ωB97M-V//ωB97X-D3(BJ) predicts that gaseous Fe(C4H6) (name: (butadiene)iron) (remark: not checked against measurements) has a first adiabatic ionization energy of 6.25 eV.
rev-vdW-DF2//r2SCAN+rVV10 predicts that the reaction HF(g) → F(surface) + 1/2 H2(g) on 0.25 ML O(hcp)-(2×2)/Ru(0001) + 23.8 F(ads) per nm² (lateral cell area of 1.01 nm²) (remark: r2SCAN+rVV10 missed its lab check; a rebuilt layer, which a real surface needn't reach) has a mean energy of reaction for building up this coverage from zero of 0.37 eV.
HISS predicts that a-In-Ga-Zn-O (In:Ga:Zn = 4:2:3) containing an O_i defect (at a site where it rests at charge 0 as a peroxide ion, with O bonded to Ga at 1.96 Å, In at 2.19 Å, and O bonded to In at 2.09 Å, Zn at 2.19 Å, In at 2.64 Å, Fermi level at the conduction band minimum, against ½O2) (remark: a learned potential made the glass; not checked against measurements, and a related check on crystals missed; one site in one model; includes a lasting rearrangement of the glass) has a formation energy in charge state -2 of -1.71 eV.
ωB97X-D3(BJ) predicts that gaseous Si(NHtBu)2 (name: bis(tert-butylamido)silicon) has a Hirshfeld atomic charge of Si of 0.16 e and a Hirshfeld charge on each tert-butylamido ligand of -0.08 e.
HSE06 gives Cr substituting for Ge (CrGe) in ordered Ge$_{0.25}$Si$_{0.75}$ [#115] (ordered alloy) (remark: less sure for a partly filled d or f shell; this method missed its lab check) an acceptor level (0/-) above E$_{v}$ of 0.69 eV and an acceptor level (0/-) below E$_{c}$ of 0.23 eV.
PBE0-D3(BJ)//ωB97X-D3(BJ) predicts that dissociative ionization of gaseous PdOF into PdO + F⁺ + 2 e⁻ by electron impact (remark: not checked against measurements) has an E$_{th}$ (thermochemical, 0 K) of 21.19 eV.
PBEsol on HSE06 geometries gives a B–Pt defect pair (BSi–PtSi) in diamond cubic Si (charge 0, spin 1/2, about C3v symmetry, nucleus: Si with 4 Si at 2.35 to 2.37 Å, 6.14 Å from the atom with the most spin, mean of 3 alike) (remark: the isotropic part lacks core polarization) an isotropic ²⁹Si hyperfine parameter A$_{iso}$ of -19.9 MHz and a ²⁹Si dipolar hyperfine coupling T (A∥ = a$_{iso}$ + 2T) of -4.29 MHz.
r2SCAN with semicore states predicts that an O atom (bonded to 2 In and 2 Ga at 1.89 to 2.15 Å) in amorphous In-Ga oxide (In:Ga = 1:1) (defect-free, quenched sample 2) (remark: such values missed their lab check; a learned potential made the glass) has a nuclear quadrupole coupling constant C_Q of ¹⁷O of 1.45 MHz.
B2GP-PLYP-D3(BJ)//ωB97X-D3(BJ) predicts that the gas-phase ion-pair formation e⁻ + PH2(OH) → PH2⁺ + OH⁻ + e⁻ (remark: not checked against measurements) has an E$_{th}$ (thermochemical, 0 K) of 11.76 eV.
scalar-relativistic LDA gives an isolated neutral Ni–As atom pair (pair energy minus the sum of the isolated-atom energies, lowest state found) (remark: not checked against measurements) an E$_{int}$ at R = 2 Å of -3.858 eV.
r2SCAN predicts that Cu [#225] (pulled along [100] under a steady isostatic pressure of 4 GPa, otherwise free to deform, stress and strain zeroed after pressurization) (remark: past the first instability in r2SCAN) has a transverse strain along [010] at 25% tensile strain of -5.7 %, a transverse strain along [010] at 27.5% tensile strain of -6.0 %, a transverse strain along [010] at 30% tensile strain of -6.2 %, a transverse strain along [010] at 32.5% tensile strain of -6.4 %, a transverse strain along [010] at 35% tensile strain of -6.5 % and a transverse strain along [010] at 37.5% tensile strain of -6.6 %.
HSE06 on r2SCAN+rVV10 geometries predicts that sphalerite-type GaN with Zn and Si occupying 4.17% and 4.17% of the cation sublattice, respectively (zero external stress, random alloy modelled by one Ga$_{44}$Zn$_{2}$Si$_{2}$N$_{48}$ SQS) (remark: not checked against measurements) has a valence band edge relative to the wurtzite VBM, with levels aligned at the anions of 0.36 eV and a CBM relative to wurtzite CBM (aligned at the anions) of -0.19 eV.
r2SCAN gives an O atom (bonded to 3 In and 1 Zn at 2.02 to 2.25 Å) in amorphous In-Ga-Zn oxide (In:Ga:Zn = 4:1:1) (defect-free, quenched sample 4) (remark: such values missed their lab check; a learned potential made the glass) a nuclear quadrupole coupling constant C_Q of ¹⁷O of 1.50 MHz and an asymmetry parameter of the nuclear quadrupole interaction of 0.64.
scalar-relativistic Hartree-Fock predicts that an isolated neutral Cs–Os atom pair (lowest state found, head-on (180° c.m. scattering), c.m. energies) (remark: not checked against measurements; lacks spin-orbit coupling, which matters here) has a classical turning point at 3 eV of 2.250 angstrom, a classical turning point at 10 eV of 1.873 angstrom, a classical turning point at 30 eV of 1.584 angstrom and a classical turning point at 100 eV of 1.288 angstrom.
LDA predicts that ZrO$_{2}$:Sn (Pca2₁, Sn on 3.12% of cation sites) (zero stress, single Zr$_{31}$SnO$_{64}$ SQS, single domain, axis 1 ∥ long axis, axis 3 ∥ P (fluorite reference)) (remark: not checked against measurements) has a piezoelectric charge constant d33 of -3.6 pm/V, a piezoelectric charge constant d31 of -1.3 pm/V, a piezoelectric charge constant d32 of -2.8 pm/V, a piezoelectric charge constant d15 of -2.4 pm/V, a piezoelectric charge constant d24 of 8.4 pm/V and a clamped-film piezoelectric coefficient d33,f along c of -5.03 pm/V.
HISS gives an O vacancy near the interface of amorphous Al2O3 on amorphous In3GaZn2O8 (5.2 Å into the amorphous Al2O3 from interface 1, at a site bonded to 4 Al) (remark: one site in one model; one charge is only metastable; the same calculation in HSE06 missed its lab check) an ε(+1/0) − E$_{VBM}$, a-In$_{3}$GaZn$_{2}$O$_{8}$ of 3.82 eV.